First-principles data

r2SCAN gives Ni-site S in the Σ5 (210)/[001] symmetric tilt GB of NiAl with the CsCl structure (areal solute density 1.36 atoms/nm²) a nearest-neighbor S-Ni distance (shortest) of 2.14 Å, a nearest-neighbor S-Al distance (shortest) of 2.36 Å, a q$_{Bader}$(S solute) of -1.48 e and a GB expansion along the plane normal, referenced to the clean GB of 0.08 Å.